Calculated properties

| compound | system | theory | remark | segregation energy from a substitutional site in bulk Mo (negative if bound) (most stable site) [eV] |
|---|---|---|---|---|
| Pt solute atom at the Σ9 (221) symmetric tilt grain boundary about the [1-10] axis in body-centred cubic Mo | area per solute atom of 0.89 nm² | DFT-PBEsol | the same calculation in r2SCAN missed its lab check | -1.64 |
| Zn at the coincidence boundary between Mo (110) and TiN (001) | areal solute density 1/0.84 nm⁻², commensurate 12:10 surface cells, θ = 26.2°, ε(TiN) = -1.9%, -4.1% | RPBE | not checked against measurements; an idealized interface, with no sites tried inside the TiN | -0.49 |